First-principles data

When homolytic cleavage of the Be–Cl bond in gaseous BeCl is calculated with CCSD(T)//ωB97X-D3(BJ) (remark: not checked against measurements), the bond dissociation energy at 0 K is 3.84 eV.

We ran B2GP-PLYP-D3(BJ)//ωB97X-D3(BJ) on the gas-phase dissociation GePhCl3 → GePhCl2 + Cl (remark: not checked against measurements) and found that its bond dissociation energy at 0 K is 3.96 eV.

We ran r2SCAN-D4//ωB97X-D3(BJ) on the reaction C2F3(g) → CF2(g) + CF(g) (parent molecule: trifluorovinyl radical) (remark: not checked against measurements) and found that its bond dissociation energy at 0 K is 3.17 eV.

We ran CCSD(T)//ωB97X-D3(BJ) on the reaction LaCl3(AsH3)(g) → LaCl3(g) + AsH3(g) (remark: not checked against measurements) and found that its bond dissociation energy at 0 K is 0.56 eV.

When the gas-phase dissociation Co(MeCp)(CO) → Co(MeCp) + CO is calculated with PBE0-D3(BJ)//ωB97X-D3(BJ) (remark: not checked against measurements), the bond dissociation energy at 0 K is 2.18 eV.

We ran r2SCAN-D4//ωB97X-D3(BJ) on the gas-phase dissociation Sb(vinyl)3 → Sb(vinyl)2 + C2H3 (remark: not checked against measurements) and found that its bond dissociation energy at 0 K is 2.40 eV.

When the removal of one fluorine atom from an isolated LuF2 molecule to leave LuF is calculated with B2GP-PLYP-D3(BJ)//ωB97X-D3(BJ) (remark: not checked against measurements), the bond dissociation energy at 0 K is 5.76 eV.

We ran r2SCAN-D4//ωB97X-D3(BJ) on the removal of one bromine atom from an isolated SF5Br molecule to leave SF5 (remark: not checked against measurements) and found that its bond dissociation energy at 0 K is 1.78 eV.

We ran B2GP-PLYP-D3(BJ)//ωB97X-D3(BJ) on the gas-phase dissociation BMe2(NHMe) → BMe(NHMe) + CH3 (remark: not checked against measurements) and found that its bond dissociation energy at 0 K is 4.28 eV.

We ran PBE0-D3(BJ)//ωB97X-D3(BJ) on the gas-phase dissociation Ti(iPr)Cl3 → Ti(iPr)Cl2 + Cl (remark: not checked against measurements) and found that its bond dissociation energy at 0 K is 4.22 eV.

We ran ωB97M-V//ωB97X-D3(BJ) on the gas-phase dissociation CoOBr2 → CoOBr + Br (remark: not checked against measurements; unsure, as CCSD(T) disagrees; the double hybrid and the other functionals disagree) and found that its bond dissociation energy at 0 K is 1.02 eV.

When the gas-phase dissociation SnCl(OEt) → Sn(OEt) + Cl is calculated with PBE0-D3(BJ)//ωB97X-D3(BJ) (remark: not checked against measurements), the bond dissociation energy at 0 K is 4.16 eV.